Calculated properties

We ran r2SCAN on Al2S14SiY6 (P3, No. 143) and found that its specific isochoric heat capacity cv at T = 298 K is 0.479 J/g·K.
We ran r2SCAN+rVV10 on C12H10MnN4O10 (C2/c, No. 15) and found that its specific isochoric heat capacity cv at T = 298 K is 0.926 J/g·K.
We ran r2SCAN on magnesium niobate (P21/c, No. 14) and found that its specific isochoric heat capacity cv at T = 298 K is 0.539 J/g·K.
When CuZn2F6 (P21/c) is calculated with r2SCAN, the specific isochoric heat capacity cv at T = 298 K is 0.627 J/g·K.
When Ca2O4Ti (Fddd, No. 70) is calculated with r2SCAN, the specific isochoric heat capacity cv at T = 298 K is 0.707 J/g·K.
When HMnNiO3 (Cmc21, No. 36) is calculated with r2SCAN+U, the specific isochoric heat capacity cv at T = 298 K is 0.601 J/g·K.
When ZnAl2O4 spinel (Fd-3m) is calculated with r2SCAN, the specific isochoric heat capacity cv at T = 298 K is 0.642 J/g·K.
When rubidium uranate (I4/mmm, No. 139) is calculated with r2SCAN, the specific isochoric heat capacity cv at T = 298 K is 0.319 J/g·K.
We ran r2SCAN+rVV10 on Sr2ZnBiAs (Cmc21) and found that its specific isochoric heat capacity cv at T = 298 K is 0.231 J/g·K.
We ran r2SCAN on As4SiSnZn2 (I-4, No. 82) and found that its specific isochoric heat capacity cv at T = 298 K is 0.319 J/g·K.
We ran r2SCAN+rVV10 on C8H16Au2N8Zn (C2/m, No. 12) and found that its specific isochoric heat capacity cv at T = 298 K is 0.571 J/g·K.
We ran r2SCAN on aluminum tantalate (C2/m, No. 12) and found that its specific isochoric heat capacity cv at T = 298 K is 0.384 J/g·K.